DFT results

| Compound | Space group | Case | Theory | Remark | Result |
|---|---|---|---|---|---|
| Y6TeO12 | R-3 | (0001) surface, ending in 3 O over 3 O and 3 Y, from the bulk band edges | DFT (r2SCAN) | - | electron affinity χ 2.8 eV |
| Zr2Si0.5Ir0.5 | I4/mcm, tetragonal | configurationally random alloy | DFT (r2SCAN) | - | mixing energy 45.4 meV per atom; Ω (regular solution model) 0.545 eV per shared site; density 8.21 g/cm³; excess volume over the linear Vegard interpolation between end members -0.8 % |
| ZrSr6O8 | Fm-3m, cubic | Sr vacancy diffusion, ion charge: 2, path: the easiest | HSE06 on a learned potential's paths | - | migration energy 1.03 eV |
| chalcopyrite CdGeAs2 | I-42d | In on Cd's site, in the growth that favours it most | r2SCAN+rVV10 with HSE06 band edges | - | formation energy ΔE_f with the Fermi level at the center of the bandgap 0.13 eV |
| ZnAlAsSe | R3m | Al on Zn's site | hybrid DFT (HSE06) | - | donor level (+1/0) above E_v 2.40 eV; donor level (+1/0) below E_c 0.02 eV |
| Ba4Zr3TiO12 | I4mm | O migration by the vacancy mechanism, charge: -2, path: the easiest | HSE06 on a learned potential's paths | - | migration energy 1.26 eV |
| alpha-quartz SiO2 | P3221, trigonal | pair made of C at the Si position and Ga at the Si position | DFT (r2SCAN) | the host may rearrange around C_Si–Ga_Si(+1) | donor level (+1/0) above E_v -0.05 eV |
| GeTe2 (001) | I-42d, tetragonal | 2 Te termination above Ge, from the bulk band edges | hybrid DFT (HSE06) | - | electron affinity χ 4.5 eV |
| Si | - | pair made of a substitutional Pt dopant and C at an interstitial site | hybrid DFT (HSE06) | Pt_Si–C_i can rearrange into a lower defect | E_b for Pt_Si⁺¹ + C_i⁰ -> (Pt_Si–C_i)⁺¹ (positive = bound) 1.47 eV; E_b for Pt_Si⁻¹ + C_i⁰ -> (Pt_Si–C_i)⁻¹ (positive = bound) 1.85 eV |
| Sn2CoO5 (100) | Cmcm, orthorhombic | half a layer of Sn2CoO5 termination above Sn2CoO5 | r2SCAN+U | - | on-site magnetic moment μ of the outermost Co atoms 2.54 Bohr magnetons |
| Co2Tl3F7 | C2, monoclinic | - | r2SCAN+U+rVV10 | - | magnitude of m_s(Co) with SOC 2.62 Bohr magnetons |
| NbHf2Se6 | C2/m, monoclinic | - | r2SCAN+rVV10 | - | exfoliation energy 18.7 meV/Å²; energy of exfoliation 73 meV per atom; exfoliation energy for a more favorable stacking order 21.1 meV/Å²; Fermi-level DOS of the isolated layer 0.36 per eV per atom; work function W of the 2D sheet 5.22 eV |
| SrBi2Nb2O9 | Cmc21 | N on O's site, site 8b at 0.08 0.48 0.2 | r2SCAN with HSE06 band edges | further charges may be stable | zero-phonon line (ZPL) for electron capture at q = 0 2.40 eV; lattice relaxation energy for electron capture by the 0 charge state 1.02 eV; mean phonon energy ħω for electron capture at q = 0 61 meV; HR factor S, lower limit (e⁻ capture, charge state 0) 16.8; classical barrier for nonradiative electron capture in the 0 charge state 0.47 eV; emission peak energy for radiative electron capture in charge state 0 1.38 eV |
| orthorhombic perovskite ZrSrO3 | Pnma, orthorhombic | La at the Sr position, defect formation energy minimized over growth conditions | r2SCAN with HSE06 band edges | further charges may be stable | formation energy in the +1 charge state with the Fermi level at the valence band maximum -4.68 eV; formation energy in the 0 charge state with the Fermi level at the valence band maximum 0.47 eV |
| Pt2KS3 (0001) | R-3m, rhombohedral | K termination above 3 S | DFT (r2SCAN) | - | outward shift δz of outer K atoms with respect to mid-slab -0.21 angstrom |
| BaCu2GeS4 | P3121 | Co on Cu's site | r2SCAN with HSE06 band edges | further charges may be stable | unpaired-spin count for q = +1 3; unpaired-spin count for q = 0 2; unpaired-spin count for q = -1 1 |
| GaPtTa | F-43m, cubic | C at the Ga position | r2SCAN with HSE06 band edges | further charges may be stable | unpaired-spin count for q = +1 0.00; unpaired-spin count for q = -2 1; unpaired-spin count for q = -3 0.00 |
| Sr2MgPt4Sn3 | P-4m2 | (001) surface, ending in Sn over 2 Pt | DFT (r2SCAN) | - | workfunction 4.3 eV |
| AlN | - | pair made of Zn at the Al position and a vacant Al site | hybrid DFT (HSE06) | Zn_Al–v_Al can rearrange into a lower defect; v_Al can rearrange into a lower defect | E_b for Zn_Al⁻¹ + Va_Al⁺¹ -> (Zn_Al–Va_Al)⁰ (positive = bound) 0.56 eV; E_b for Zn_Al⁻¹ + Va_Al⁰ -> (Zn_Al–Va_Al)⁻¹ (positive = bound) 0.03 eV; E_b for Zn_Al⁻¹ + Va_Al⁻¹ -> (Zn_Al–Va_Al)⁻² (positive = bound) -0.24 eV; E_b for Zn_Al⁻¹ + Va_Al⁻² -> (Zn_Al–Va_Al)⁻³ (positive = bound) -0.79 eV |
| beta-Ga2O3 | C2/m, monoclinic | pair made of Hf at the Ga position and Ti at the Ga position | hybrid DFT (HSE06) | - | E_b for Hf_Ga⁺¹ + Ti_Ga⁺¹ -> (Hf_Ga–Ti_Ga)⁺² (positive = bound) -0.30 eV; E_b for Hf_Ga⁺¹ + Ti_Ga⁰ -> (Hf_Ga–Ti_Ga)⁺¹ (positive = bound) 0.08 eV |
| Sn7TiO16 | Immm, orthorhombic | Nd at the Sn position, site multiplicity 4, Wyckoff letter i, coordinates 0, 0, 0.25 | r2SCAN with HSE06 band edges | further charges may be stable; 4f levels left out | acceptor level (0/−1) above E_v 0.76 eV; acceptor level (0/−1) below E_c 2.62 eV |
| FeBaN2 (130) | Cmce, orthorhombic | Ba termination above N, Fe, N and Ba, from the bulk band edges | hybrid DFT (HSE06) | The ionisation energy lies outside the usual range, so it may be wrong | electron affinity χ 0.6 eV |
| Ge3Te2Se (10-10) | P3m1, trigonal | GeSe termination above GeTe, from the bulk band edges | r2SCAN+rVV10 | - | electron affinity χ 4.2 eV |
| AlB2-type TaB2 | P6/mmm, hexagonal | neutral vacant B site, B-rich conditions | DFT (r2SCAN) | - | defect formation energy -0.6 eV |